Simulation summary

optB86b-vdW run on Si4Se5S (space group C2/m, No. 12) finished: density of electronic states g(E) within roughly 0.2 eV on either side of the Fermi level = 0.256 states/eV per atom
WC run on EuPo (space group Fm-3m, No. 225) finished: density of electronic states g(E) within roughly 0.2 eV on either side of the Fermi level = 1.563 states/eV per atom, average v_F = 0.672 10⁵ m/s, degree of spin polarisation around E_F = 96.45 %, largest on-site spin moment = 6.817 μ_B
r²SCAN+SOC run on TiSTe (space group P2/m) finished: density of electronic states g(E) within roughly 0.2 eV on either side of the Fermi level = 0.284 states/eV per atom
revTPSS run on Ni3Sb (space group Pm-3m) finished: density of electronic states g(E) within roughly 0.2 eV on either side of the Fermi level = 0.868 states/eV per atom, average v_F = 2.798 10⁵ m/s
LAK run on V2MoAl (space group P42/mmc, No. 131) finished: density of electronic states g(E) within roughly 0.2 eV on either side of the Fermi level = 1.395 states/eV per atom
r²SCAN+rVV10 run on Cr2Pd2AgAu3 (space group Fmmm, No. 69) finished: density of electronic states g(E) within roughly 0.2 eV on either side of the Fermi level = 0.459 states/eV per atom, degree of spin polarisation around E_F = 70.25 %, largest on-site spin moment = 3.880 μ_B
DFT-LDA run on CaOsF6 (space group R-3m) (remark: doubtful: the average over energy may be far from the value at the Fermi level itself, and can even change the other way) finished: density of electronic states g(E) within roughly 0.2 eV on either side of the Fermi level = 0.933 states/eV per atom
DFT-LDA run on PtNi3Si2 (space group P-6m2, No. 187) finished: density of electronic states g(E) within roughly 0.2 eV on either side of the Fermi level = 0.560 states/eV per atom
WC run on Fe2Au6Li (space group C2/m), on the lattice of Fe2Au6Cu finished: density of electronic states g(E) within roughly 0.2 eV on either side of the Fermi level = 0.796 states/eV per atom, degree of spin polarisation around E_F = -66.15 %, largest on-site spin moment = 3.081 μ_B
DFT (PBEsol) run on BaPt2B2 (space group I4/mmm, No. 139) finished: density of electronic states g(E) within roughly 0.2 eV on either side of the Fermi level = 0.279 states/eV per atom
WC run on MgLa3Mn (space group Pm-3m, No. 221) finished: density of electronic states g(E) within roughly 0.2 eV on either side of the Fermi level = 1.227 states/eV per atom
hybrid DFT (HSE06) run on Ni4Au2Ag3 (space group C2/m, No. 12), on the lattice of Pd4Au2Ag3 (remark: doubtful: the cell isn't fully relaxed) finished: density of electronic states g(E) within roughly 0.2 eV on either side of the Fermi level = 0.280 states/eV per atom, degree of spin polarisation around E_F = -8.55 %, largest on-site spin moment = 1.041 μ_B
rVV10 run on WF4 (space group I4/mmm, No. 139) finished: density of electronic states g(E) within roughly 0.2 eV on either side of the Fermi level = 0.976 states/eV per atom, Hill-averaged shear modulus G_H = 38.91 GPa, aggregate Young's modulus Y (VRH) = 96.07 GPa, elastic stiffness c11 = 313.8 GPa, elastic stiffness c12 = 15.36 GPa, elastic stiffness c13 = 1.60 GPa
DFT (r2SCAN) run on TaCo (space group Pm-3m, No. 221), -3% biaxial strain in the (001) plane, other dimensions held (remark: not the ground state) finished: density of electronic states g(E) within roughly 0.2 eV on either side of the Fermi level = 0.331 states/eV per atom, average v_F = 4.993 10⁵ m/s, degree of spin polarisation around E_F = 38.18 %, largest on-site spin moment = 1.625 μ_B
v2-sregTM run on Fe3In (space group Pm-3n), on the lattice of Fe3Cd finished: density of electronic states g(E) within roughly 0.2 eV on either side of the Fermi level = 0.562 states/eV per atom, degree of spin polarisation around E_F = -26.11 %, largest on-site spin moment = 2.568 μ_B
vdW-DF-cx run on AgF2 (space group Immm), +4.5% biaxial strain in the (010) plane finished: density of electronic states g(E) within roughly 0.2 eV on either side of the Fermi level = 0.984 states/eV per atom, average v_F = 1.563 10⁵ m/s, direction-averaged in-plane stress σ_ip (positive for tension) = 4.288 GPa
vdW-DF run on Cd2Hg3S3Se2 (space group R-3m, No. 166), on the lattice of Cd2Pb3S3Se2 finished: density of electronic states g(E) within roughly 0.2 eV on either side of the Fermi level = 0.428 states/eV per atom
r²SCAN+D3(BJ) run on Hf2SnS4Te2 (space group P3m1, No. 156) finished: density of electronic states g(E) within roughly 0.2 eV on either side of the Fermi level = 0.183 states/eV per atom
AM05 run on Ti2Co2Pd2GaAl (space group P-4m2) finished: density of electronic states g(E) within roughly 0.2 eV on either side of the Fermi level = 0.931 states/eV per atom, degree of spin polarisation around E_F = -6.78 %, largest on-site spin moment = 0.352 μ_B
v2-sregTM run on Sr2AgAuBi2 (space group P-4m2), +2% uniaxial strain along [100] finished: density of electronic states g(E) within roughly 0.2 eV on either side of the Fermi level = 0.086 states/eV per atom
hybrid DFT (HSE06) run on In7Te (space group Fm-3m, No. 225), +1.5% uniaxial strain along [110], other dimensions held (remark: doubtful: the k-mesh, or the interpolation on it, may be too coarse) finished: density of electronic states g(E) within roughly 0.2 eV on either side of the Fermi level = 0.393 states/eV per atom, E(ε) − E(0) = 0.548 meV per atom, uniaxial stress σ (positive in tension) = 0.491 GPa
SCAN run on ZrCu3S4 (space group P-43m, No. 215), -1.5% biaxial strain in the (001) plane finished: density of electronic states g(E) within roughly 0.2 eV on either side of the Fermi level = 0.985 states/eV per atom
rev-vdW-DF2 run on MnN2Se2 (space group P-3m1, No. 164), -3% biaxial strain in the (0001) plane finished: density of electronic states g(E) within roughly 0.2 eV on either side of the Fermi level = 0.278 states/eV per atom, degree of spin polarisation around E_F = -47.17 %, largest on-site spin moment = 2.588 μ_B, E(ε) − E(0) = 9.255 meV per atom, direction-averaged in-plane stress σ_ip (positive for tension) = -2.246 GPa
GAM run on Y5ScGa2O2 (space group Amm2), +3% shear strain between [010] and [100] finished: density of electronic states g(E) within roughly 0.2 eV on either side of the Fermi level = 0.766 states/eV per atom